{"compound": "Cs2RbKH4", "space_group": "Cmmm", "method": "r2SCAN+D3(BJ)", "alloy formation enthalpy from the Cmmm parent compounds Rb3KH4 and Cs3KH4 [meV per atom]": 15.04}